{"compound": "alpha-gallium nitride", "system": "Re-on-Ga substitution, charge +1, spin 1/2, about Cs symmetry, nucleus: Ga with 4 N at 1.93 to 1.98 Å, 3.25 Å from the atom with the most spin, mean of 2 alike", "method": "DD-PBE0 on HSE06 geometries", "remark": "the isotropic part lacks core polarization", "isotropic hyperfine parameter a(⁶⁹Ga) [MHz]": -9.83, "axial hyperfine coupling constant b of ⁶⁹Ga (with A∥ = a + 2b) [MHz]": -0.49}